First-principles data

AuCuSn$_{2}$ (space group Pnnm, orthorhombic), (001) facet, 8.7 Å thick film / GGA-PBE / density of states within about 0.2 eV of the Fermi level 0.376 states/eV per atom
Ni₂HfSrSb₂ (space group No. 160), neutral Sb_Hf defect, relative to the pure elements, supercell of 24 atoms / GGA-PBEsol / formation energy 2.4 eV
ordered MoSe$_{1.4}$Te$_{0.6}$ (space group Cm, monoclinic) / PET-OMAD-S+D3(BJ) (machine-learned potential) / bulk modulus 70 GPa
Li$_{2}$AgF$_{5}$ (space group Cmcm, orthorhombic) / GGA-PBE / volume 14 Å³/atom
CsCl-type CoTi / SevenNet-0 (machine-learned potential) / volume 13 Å³/atom
ordered Sc$_{0.75}$Al$_{0.25}$N (space group R$\bar{3}$m, rhombohedral), (11$\bar{2}$0) facet, 7.8 Å thick film / r²SCAN / mean distance to the nearest neighbour 2.076 Å / distance between the film's outermost nuclei 6.245 Å / shortest distance between two atoms 1.936 Å
WSiC$_{2}$ (space group P6$_{3}$mc, hexagonal) / revPBE / formation energy 0.3 eV/atom
rock-salt TiN (space group Fm-3m), (110) surface, 5.9 Å film / GGA-PBEsol / density of states within about 0.2 eV of the Fermi level 0.490 states/eV per atom
Bi$_{2}$Sb$_{4}$Se$_{2}$Te$_{7}$ (space group P1, triclinic), Ge dopant on a Bi site (next to 2 Se and 4 Te), 1 in every 4 substituted / PET-OMAD-S+D3(BJ) (machine-learned potential) / substitution energy 0.3 eV
Mo6PtAl (space group Pm-3), neutral Al-on-Pt antisite, 32-atom cell, from the pure elements / r²SCAN (remark: doubtful: it includes the strain energy of another functional's geometry) / formation energy -0.1 eV
Pd4Se7S (space group R3) / PET-OMat-S (machine-learned potential) / bulk modulus 79 GPa
CaPbTe2 (space group P4/mmm), neutral Te vacancy (next to 4 Ca and 2 Pb), 32-atom cell / WC (remark: doubtful) / net spin moment of the cell 0.492 μB / largest spin moment on one atom 0.079 μB
MgHg$_{2}$Te$_{3}$ (space group I$\bar{4}$m2, tetragonal), (100) facet, 4.6 Å thick film / r²SCAN / mean distance to the nearest neighbour 2.754 Å / distance between the film's outermost nuclei 3.045 Å / shortest distance between two atoms 2.734 Å
w-BN (space group P63mc), (11-20) surface, 6.4 Å film / HSE / ionization potential 7.3 eV
zirconium trichloride (space group P6$_{3}$/mcm, hexagonal) / PBE+D3(BJ) / density of states within about 0.4 eV of the Fermi level 0.316 states/eV per atom
TaNbN2 (space group Imm2), (100) surface, 7.3 Å film / GGA-PBEsol / surface energy 3.3 J/m2